r2SCAN, of the electrons alone, at long wavelengths predicts that RbBiTe2 (R-3m) has a birefringence of 1.118 and a refractive index of 3.155.